r2SCAN predicts that Ga₅OsU (P4/mmm, No. 123) has a magnetic moment of 0.00 μB per atom. r²SCAN+U+rVV10 gives BiCl₆CuK (C2, No. 5) a magnetic moment of 0.11 μB per atom. r2SCAN gives CoU₆ (I4/mcm, No. 140) a magnetic moment of 0.24 μB per atom. r²SCAN+U gives NbO₆TaV (P3̄1c, No. 163) a magnetic moment of 0.00 μB per atom.